Simulation summary

surface reaction CHCHCHCHCHC_ads → CHCHCH_ads + CHCHC_ads on tetragonal MoSi2(112), Si termination; harmonic transition-state theory on RPBE//rev-vdW-DF2; log10(k_f/s⁻¹) at 200 °C: -2.7; log10(k_f/s⁻¹) at 300 °C: 0.0; log10(k_f/s⁻¹) at 400 °C: 1.9; log10 k_b (s⁻¹ per site, unit coverages) at 300 °C: -0.6
dissociation of adsorbed CH3C(CH2)OH into adsorbed CH3C(CH)OH and H on Ru(0001); harmonic transition-state theory on RPBE//rev-vdW-DF2; log10(k_f/s⁻¹) at 200 °C: 11.2; log10(k_f/s⁻¹) at 300 °C: 11.6; log10(k_f/s⁻¹) at 400 °C: 11.8; log10 k_b (s⁻¹ per site, unit coverages) at 300 °C: 7.4; reactive sticking coefficient at 300 °C (log10): -4.2
the reaction cyclo[CH2CH2CH2CH2CH2CH]* → cyclo[CH2CH2CH2CH2CHCH]* + H* on Mo(111); harmonic transition-state theory on RPBE//rev-vdW-DF2; log10(k_f/s⁻¹) at 200 °C: 9.0; log10(k_f/s⁻¹) at 300 °C: 9.8; log10(k_f/s⁻¹) at 400 °C: 10.3; log10 k_b (s⁻¹ per site, unit coverages) at 300 °C: 8.1
dissociation of adsorbed IrO3 into adsorbed IrO2 and O on Ir(111); harmonic transition-state theory on optB88-vdW//rev-vdW-DF2 (remark: the same calculation in rev-vdW-DF2 missed its lab check on barriers); log10(k_f/s⁻¹) at 200 °C: 9.4; log10(k_f/s⁻¹) at 300 °C: 9.9; log10(k_f/s⁻¹) at 400 °C: 10.3; log10 k_b (s⁻¹ per site, unit coverages) at 300 °C: 2.7
surface reaction *HCl → *Cl + *H on the Rh(111) surface already carrying 4.0 chlorine atoms per nm², periodic surface cell of 1.01 square nanometres; harmonic transition-state theory on r2SCAN+rVV10//rev-vdW-DF2 (remark: the same calculation in rev-vdW-DF2 missed its lab check on clean surfaces' barriers; an adsorbed state may be short-lived; the saddle is mainly another motion than the bond's breaking; the slab's lower magnetic state isn't used); log10(k_f/s⁻¹) at 200 °C: 12.9; log10(k_f/s⁻¹) at 300 °C: 12.9; log10(k_f/s⁻¹) at 400 °C: 12.9